DFT results

| Compound | System | Functional | Remark | Result |
|---|---|---|---|---|
| bare W(110) | reaction Mo(MeCp)(CO)2(NO) → O* + C8H7MoNO2* (Mo(MeCp)(CO)2(NO) = dicarbonyl(methylcyclopentadienyl)(nitrosyl)molybdenum) at a full inhibitor layer of aniline (bound by aniline → C6H6N* + ½ H2; 2.0 per nm²), 1.48 nm² cell | r2SCAN+rVV10 | not checked against measurements | reaction energy to the adsorbed products, relative to the separated reactants -7.05 eV |
| amorphous HfSiO4 | reaction Hf-O + HCl → Hf-Cl + H-O of one molecule with one Hf-O bond, mean over 3 typical bonds | r2SCAN on r2SCAN+rVV10 geometries | the same calculation in r2SCAN+rVV10 missed its lab check on reaction energies; a learned potential made the glass; the search is unsure in glasses with a metal; many such bonds gave no path; at some sites the attacked bond doesn't fully break | Δ_rE relative to the infinitely separated molecule and glass, negative if exoergic 0.86 eV |
| decomposition of chemisorbed or physisorbed CH3NCH2CH2N to surface-bound CH2NCH2CH2N and H on Al/Ni-terminated NiAl(110) | - | optB88-vdW//rev-vdW-DF2 | not checked against measurements | energy change of the surface reaction, each species adsorbed on its own 0.32 eV |
| the reaction cyclo[CH(SiH3)CHCHCHCH]* → cyclo[CH(SiH2)CHCHCHCH]* + H* on Si-terminated hexagonal MoSi2(10-11) | - | rev-vdW-DF2 | not checked against measurements | energy change of the surface reaction, each species adsorbed on its own -1.04 eV |
| H-terminated Si(001)-(2×1) apart from the reaction site, with one subsurface P atom directly below the reaction site | reaction Ge2H6(g) → GeH3* + GeH3* (dissociative adsorption) at the two atoms of one dimer (bare Si and bare Si), surface supercell of 2.36 nm² | HSE06-D3(BJ)//r2SCAN+rVV10 | not checked against measurements; its electronic state is in doubt | reaction energy relative to the separated reactants -1.90 eV |
| amorphous HfO2 with 6.7×10¹⁴ OH/cm² | reaction O-H* + B2H6 → O-B2H5* + H2, supercell area of 1.19 nm² | rev-vdW-DF2//r2SCAN+rVV10 | not checked against measurements; one patch of a glass that a learned potential made; other bonds change too | reaction energy to the adsorbed products, relative to the separated reactants -0.68 eV; reaction energy from the separated reactants to the separated products -0.61 eV; desorption energy of the gaseous by-product 0.07 eV |
| H2(ads) + Br(ads) → HBr(ads) + H(ads) on Al/Sc-terminated Al3Sc(111) | - | RPBE//rev-vdW-DF2 | not checked against measurements | energy change of the surface reaction, each species adsorbed on its own 1.19 eV |
| tetragonal SrTiO3(001) exposing a bare SrO surface plane | etch step HF(g) → F (on 2 Sr) + H (on 1 O) (HF splitting its H-F bond, starting over Sr and O), cell area 1.21 nm² | r2SCAN+rVV10 | not checked against measurements | reaction energy from the separated reactants to the product -2.31 eV |
| reaction TiCpN* → Ti(Cp)* + N* on N/Ti-terminated TiN(100) | - | r2SCAN+rVV10//rev-vdW-DF2 | this method puts whole depositions too far uphill | energy change of the surface reaction, each species adsorbed on its own 2.85 eV |
| clean Ru(0001) | reaction H2 → H* + H*, supercell area of 1.01 nm² | r2SCAN+rVV10 | not checked against measurements | reaction energy to the adsorbed products, relative to the separated reactants -1.38 eV |
| dissociation of adsorbed BH3 into adsorbed BH2 and H on Cl-precovered Rh(111) (4.0 Cl atoms per nm²) | A = 1.01 nm² | RPBE//rev-vdW-DF2 | not checked against measurements | energy change of the surface reaction, each species adsorbed on its own -0.02 eV |
| the reaction HF* → F* + H* on Mo(110) precovered with 7.1 F per nm² | 1.12 nm² cell | RPBE//rev-vdW-DF2 | not checked against measurements; the layer rearranges into a higher form than its reference, and a lower one may exist; an adsorbed state may be short-lived | energy change of the surface reaction, each species adsorbed on its own -0.97 eV |
| the reaction CoI* → Co* + I* on Si-terminated CoSi2(111) | - | r2SCAN+rVV10//rev-vdW-DF2 | this method puts whole depositions too far uphill | energy change of the surface reaction, each species adsorbed on its own -0.35 eV |
| formation of SiHF2* and an adsorbed hydrogen atom from SiH2F2* on silicon-terminated C49-type TiSi2(021) (Miller indices for a < c < b) | - | rev-vdW-DF2 | not checked against measurements | energy change of the surface reaction, each species adsorbed on its own -0.90 eV |
| decomposition of chemisorbed or physisorbed SiH3F to surface-bound SiH2F and H on Si/Ti-terminated Ti5Si3(0001) | - | r2SCAN+rVV10//rev-vdW-DF2 | not checked against measurements; run without spin, with rev-vdW-DF2's change with spin added; the program warned about an electronic state | energy change of the surface reaction, each species adsorbed on its own -0.97 eV |
| amorphous Al2O3 with 7.2×10¹⁴ OH/cm² | reaction O-H* + Hf(NMe2)4 → O-Hf(NMe2)3* + HNMe2 (Hf(NMe2)4 = tetrakis(dimethylamido)hafnium) at a full inhibitor layer of acetic acid (bound by AcOH + OH* → C2H3O2* + H2O; 5.4 per nm²), less one molecule per cell,, supercell area of 1.11 nm² | HSE06-D3(BJ)//r2SCAN+rVV10 | not checked against measurements; one patch of a glass that a learned potential made; the reference layer relaxed to a lower form; the slab has a lower form | reaction energy from the separated reactants to the separated products 0.14 eV |